DFT results

Within r2SCAN molecular dynamics, a recoiling Al atom in AlF3 (α-AlF3 structure, bonded to 6 F, 176-atom cell at 0 K, kicked along [1 -0.14 -0.86 -0.18], 22° from pointing at a bonded neighbour, on a line that passes 0.5 Å from the F atom 4.1 Å ahead, one trajectory after a recoil of 56.3 eV) is found to have a kinetic energy of the struck atom (at 3.37 fs) of 46.61 eV, a kinetic energy of the struck atom (at 5.11 fs) of 31.17 eV, a kinetic energy of the struck atom (at 7.07 fs) of 22.47 eV, a kinetic energy of the struck atom (at 10.78 fs) of 19.79 eV, a kinetic energy of the struck atom (at 16.58 fs) of 17.01 eV and a kinetic energy of the struck atom (at 24.55 fs) of 13.91 eV.

A knocked-on phosphorus atom in cubic indium phosphide [F-43m] (PKA coordinated by 4 In, 144-atom supercell, 0 K, recoil direction [-0.2 -1 -0.57], 29° from the direction to a bonded neighbor, impact parameter 1.2 Å with the In atom 2.2 Å ahead, single trajectory, PKA energy 14.3 eV) was studied in r2SCAN molecular dynamics, where its kinetic energy of the struck atom (at 39.53 fs) equals 4.72 eV, its kinetic energy of the struck atom (at 59.51 fs) equals 1.16 eV, its kinetic energy of the struck atom (at 85.85 fs) equals 0.07 eV, its kinetic energy of the struck atom (at 132.33 fs) equals 1.11 eV, its kinetic energy of the struck atom (at 192.92 fs) equals 0.28 eV and its kinetic energy of the struck atom (at 292.05 fs) equals 0.30 eV.

Within r2SCAN molecular dynamics, a knocked-on oxygen atom in hafnium oxide (baddeleyite, monoclinic, a < b < c, β = 99°, PKA with 3 Hf nearest bonded neighbours, 192 atoms, 0 K, PKA [0.28 -0.91 -1], angle to a bonded-neighbour direction 45°, impact parameter 0.3 Å relative to the O atom 2.5 Å ahead, E_R = 39.1 eV, single trajectory) (remark: the pseudopotentials are a few % off in the closest collision) is found to have a kinetic energy of the struck atom (at 314.31 fs) of 0.10 eV and a kinetic energy of the struck atom (at 468.05 fs) of 0.16 eV.

Within r2SCAN molecular dynamics, a knocked-on indium atom in InGaAs2 (CuAu-ordered ZB, knock-on atom with 4 As neighbours, 144-atom box at 0 K, near-[-1-1-1] recoil (≈3° off), 67° off the nearest bond, undeflected path passing 2.1 Å from the As atom 4.3 Å ahead, single 9.09 eV recoil run) (remark: may be off, as a trajectory didn't conserve energy well) is found to have a kinetic energy of the struck atom (at 8.04 fs) of 8.69 eV, a kinetic energy of the struck atom (at 10.99 fs) of 8.45 eV, a kinetic energy of the struck atom (at 16.99 fs) of 8.01 eV, a kinetic energy of the struck atom (at 23.17 fs) of 7.55 eV, a kinetic energy of the struck atom (at 32.79 fs) of 6.89 eV and a kinetic energy of the struck atom (at 49.94 fs) of 5.65 eV.

Within r2SCAN molecular dynamics, a knocked-on nitrogen atom in hexagonal gallium nitride [P6_3mc] (wurtzite phase, primary knock-on atom with 4 Ga nearest neighbors, 192-atom simulation cell, T = 0 K, initial velocity along [0.19 0.81 -1 0.17], 14° from the vector to a nearest neighbor, aimed 0.5 Å wide of the Ga atom 1.9 Å ahead, one 20.6 eV recoil event) is found to have a kinetic energy of the struck atom (at 291.63 fs) of 0.29 eV and a kinetic energy of the struck atom (at 438.37 fs) of 0.25 eV.

Within r2SCAN molecular dynamics, a knocked-on sulfur atom in molybdenum disulfide (2H stacking, CN = 3 (Mo), 150-atom cell, 0 K, cell parameters from r2SCAN+rVV10, launched in the [-1 0.04 0.96 0.42] direction, 4° off the nearest bond, miss distance 0.2 Å from the Mo atom 2.4 Å in front, one MD trajectory, 24.8 eV PKA) is found to have a kinetic energy of the struck atom (at 39.93 fs) of 6.35 eV, a kinetic energy of the struck atom (at 58.81 fs) of 3.19 eV, a kinetic energy of the struck atom (at 87.36 fs) of 0.90 eV, a kinetic energy of the struck atom (at 132.12 fs) of 0.80 eV, a kinetic energy of the struck atom (at 196.41 fs) of 0.62 eV and a kinetic energy of the struck atom (at 298.23 fs) of 0.00 eV.

A knocked-on phosphorus atom in cubic gallium phosphide [F-43m] (PKA coordinated by 4 Ga, 144-atom supercell, 0 K, recoil direction [0.17 -1 0.01], 48° from the direction to a bonded neighbor, impact parameter 1.6 Å with the Ga atom 4.2 Å ahead, single trajectory, PKA energy 17.2 eV) was studied in r2SCAN molecular dynamics, where its kinetic energy of the struck atom (at 38.73 fs) equals 3.97 eV, its kinetic energy of the struck atom (at 57.15 fs) equals 2.80 eV, its kinetic energy of the struck atom (at 88.67 fs) equals 1.36 eV, its kinetic energy of the struck atom (at 130.3 fs) equals 1.32 eV, its kinetic energy of the struck atom (at 197.57 fs) equals 0.42 eV and its kinetic energy of the struck atom (at 288.86 fs) equals 0.34 eV.

Within r2SCAN molecular dynamics, a knocked-on nitrogen atom in boron nitride (hexagonal BN structure, bonded to 3 B, 192-atom cell at 0 K, at r2SCAN+rVV10's lattice, kicked about 3° off [11-20], 33° from pointing at a bonded neighbour, on a line that passes 0.1 Å from the N atom 2.5 Å ahead, one trajectory after a recoil of 32.6 eV) is found to have a kinetic energy of the struck atom (at 26.96 fs) of 1.59 eV, a kinetic energy of the struck atom (at 39.43 fs) of 0.64 eV, a kinetic energy of the struck atom (at 58.53 fs) of 0.38 eV, a kinetic energy of the struck atom (at 87.07 fs) of 0.17 eV, a kinetic energy of the struck atom (at 130.94 fs) of 0.22 eV and a kinetic energy of the struck atom (at 195.63 fs) of 0.32 eV.

A knocked-on aluminum atom in cubic aluminum antimonide [F-43m] (PKA bonded to 4 Sb, 144-atom supercell, T = 0 K, recoil about 3° off [-1-1-1] and 68° from the direction to a bonded neighbor, impact parameter 2.3 Å with the Sb atom 4.6 Å ahead, single trajectory at a PKA energy of 24.8 eV) was studied in r2SCAN molecular dynamics, where its kinetic energy of the struck atom (at 35.62 fs) equals 17.71 eV, its kinetic energy of the struck atom (at 54.31 fs) equals 6.01 eV, its kinetic energy of the struck atom (at 80.8 fs) equals 7.18 eV, its kinetic energy of the struck atom (at 120.89 fs) equals 8.79 eV, its kinetic energy of the struck atom (at 179.8 fs) equals 4.30 eV and its kinetic energy of the struck atom (at 271 fs) equals 0.37 eV.

A recoiling O atom in InGaZnO4 (layered, Ga/Zn-ordered structure, axes b < a < c, bonded to 3 In and 1 Zn, 182-atom cell at 0 K, kicked about 3° off [-100], 30° from pointing at a bonded neighbour, on a line that passes 1.1 Å from the In atom 1.9 Å ahead, one trajectory after a recoil of 17.2 eV) was studied in r2SCAN molecular dynamics (remark: may be off, as a trajectory didn't conserve energy well), where its kinetic energy of the struck atom (at 3.12 fs) equals 15.57 eV, its kinetic energy of the struck atom (at 3.91 fs) equals 14.47 eV, its kinetic energy of the struck atom (at 5.5 fs) equals 11.32 eV, its kinetic energy of the struck atom (at 9.03 fs) equals 7.10 eV, its kinetic energy of the struck atom (at 12.33 fs) equals 8.85 eV and its kinetic energy of the struck atom (at 18.9 fs) equals 5.81 eV.